Calculated properties

We ran r2SCAN shifted to the HSE06 gap on K2BaPuF8 (space group #119) and found that its E_onset (direct absorption, α = 1/μm) is 6.07 eV, its calculated absorption onset relative to the band gap is 2.14 eV, its E_onset (direct absorption, α = 10/μm) is 6.17 eV, its direct-transition absorption coefficient α(589 nm) is 0.00 per μm and its maximum theoretical PV efficiency for a 0.5-micrometer-thick absorber (direct absorption only) is 0.0 %. When Ba2PdGa3Ge4 (space group #115) is calculated with r2SCAN meta-GGA, the Ga 4p orbital occupancy per atom is 2.2, the occupied Ga 4p band center relative to the Fermi level is -4.22 eV, the Ge 4s orbital occupancy per atom is 1.4, the occupied Ge 4s band center relative to the Fermi level is -8.48 eV, the Ge 4p orbital occupancy per atom is 2.9 and the occupied Ge 4p band center relative to the Fermi level is -3.17 eV. When Sc6Co2Sn (space group Immm) is calculated with r2SCAN meta-GGA, the net magnetization is 0.005 T and the DOS spin polarization at E_F is -4 %. When KCo(HCO2)3 (space group C2/c) is calculated with r2SCAN+U, the shortest H–C bond length is 1.10 Å, the shortest C–O bond length is 1.25 Å, the shortest Co–O bond length is 2.10 Å and the shortest K–O bond length is 2.74 Å. We ran r2SCAN meta-GGA on Hf4CuGa (space group #124) and found that its Hf-site V_zz is 14.5 ×10²¹ V/m², its EFG asymmetry parameter η at the Hf site is 0.26, its Hf quadrupolar coupling magnitude is 1184 MHz, its max. NQR freq. (Hf) is 252 MHz, its Cu-site V_zz is 3.28 ×10²¹ V/m² and its EFG asymmetry parameter η at the Cu site is 0.00. When BaMgRhSi (space group #129) is calculated with r2SCAN meta-GGA, the average volume of barium atoms by Bader partitioning is 31.9 Å3, the average volume of magnesium atoms by Bader partitioning is 36.1 Å3, the average volume of rhodium atoms by Bader partitioning is 20.4 Å3 and the average volume of silicon atoms by Bader partitioning is 21.2 Å3. When Ti4AuSiC2 (space group #187) is calculated with r2SCAN meta-GGA, the average interband ε₂ between 800 and 2500 nm is 43. We ran r2SCAN meta-GGA on ordered Rb0.5K0.5AsO3 (space group #15) and found that its shortest As–O bond length is 1.63 Å, its shortest K–O bond length is 2.79 Å and its shortest Rb–O bond length is 2.89 Å. We ran r2SCAN meta-GGA on Rb2BaOsO4 (space group #82) and found that its magnetic moment at the Os site is 0.80 μ_B and its magnetic moment at the O site is 0.14 μ_B. When Hf3Ge2P (space group #71) is calculated with r2SCAN meta-GGA, the stiffness matrix element C11 is 230 GPa, the stiffness matrix element C12 is 40.9 GPa, the stiffness matrix element C13 is 125 GPa, the stiffness matrix element C22 is 311 GPa, the stiffness matrix element C23 is 40.6 GPa and the stiffness matrix element C33 is 232 GPa. When Bi6SbO12 (space group R-3) is calculated with r2SCAN meta-GGA, the ΔH_f is -1.28 eV per atom. When Ag5SF4 (space group I4/m) is calculated with r2SCAN meta-GGA, the Bader partial charge averaged over Ag sites is 0.73 e, the Bader partial charge averaged over S sites is -0.60 e and the Bader partial charge averaged over F sites is -0.76 e. We ran r2SCAN+rVV10 on Y3BiSe2 (space group #164) and found that its Bi-site V_zz is 4.23 ×10²¹ V/m², its EFG asymmetry parameter η at the Bi site is 0.00, its Bi quadrupolar coupling magnitude is 43.2 MHz, its max. NQR freq. (Bi) is 7.20 MHz, its Se-site V_zz is -2.65 ×10²¹ V/m² and its EFG asymmetry parameter η at the Se site is 0.00. We ran r2SCAN+rVV10 on Cs2NaVS4 (space group #11) and found that its electron DOS effective mass is 5.4 m_e, its effective DOS N_c (T = 300 K) is 3.2e+20 per cm³, its energy separation to the next conduction band is 0.00 eV, its effective mass of a hole (m*_h) is 1.7 m_e, its density-of-states mass m_d* for holes is 3.4 m_e and its N_v at room temperature is 1.5e+20 per cm³. We ran HSE06 hybrid DFT on Tl2InVCl6 (space group #2) and found that its calculated smallest valence-to-conduction band separation at the same k-point is 1.99 eV and its calculated band gap including spin-orbit coupling is 1.98 eV. When SrNiPdIn5 (space group #44) is calculated with r2SCAN meta-GGA, the ΔH_f is -0.44 eV per atom. We ran r2SCAN meta-GGA on VPd6Pt2 (space group Fmmm) and found that its stiffness matrix element C44 is 91.2 GPa, its stiffness matrix element C55 is 103 GPa and its stiffness matrix element C66 is 101 GPa. When SrPd2InGa (space group P4/nmm) is calculated with r2SCAN meta-GGA, the ΔH_f is -0.75 eV per atom. We ran r2SCAN meta-GGA on Ni2RuAl3 (space group #123) and found that its bulk modulus B_0 is 187 GPa. We ran r2SCAN meta-GGA on PdCu5Au4 (space group #123) and found that its atomic volume is 14.2 A^3/atom. When Zr2CoPdZn (space group #11) is calculated with r2SCAN meta-GGA, the unscreened plasma frequency is 2.51 eV, the r.m.s. Fermi speed is 2.71 ×10⁵ m/s, the figure of merit ρ_0λ is 22.8 ×10⁻¹⁶ Ω m², the plasma frequency along the direction where it is lowest is 1.82 eV, the Drude plasma energy (maximum over directions) is 3.29 eV and the ρ_0λ along the best axis is 14.2 ×10⁻¹⁶ Ω m². We ran r2SCAN meta-GGA on Ba2MnPt4Sn3 (space group P-4m2) and found that its atomic volume is 23.7 A^3/atom. We ran r2SCAN meta-GGA on Zr3CTe3 (space group #11) and found that its interband contribution to ε_2 at 3 eV is 10 and its interband contribution to ε_2 at 5 eV is 10. We ran r2SCAN meta-GGA on Sc4CoIr (space group #15) and found that its shortest Sc–Co bond length is 2.60 Å and its shortest Sc–Ir bond length is 2.70 Å.